DFT results

Compound  Space group  Theory  Formation energy per atom [eV/atom]
SrMg3Cd2  P6/mmm, #191  PET-OMat-S (machine-learned potential)  -0.17
Ti6WMoC4  R3m, #160  DFT (LDA)  -0.57